{"formula": "Ca2BiCl", "sg": "R-3m", "xc": "optB88-vdW", "hole mass (harmonic mean over directions) [m_e]": 0.274, "shear modulus (Hill average) [GPa]": 12.15, "Young's modulus (Hill average) [GPa]": 31.79, "elastic constant C11 [GPa]": 51.89, "elastic constant C12 [GPa]": 24.28}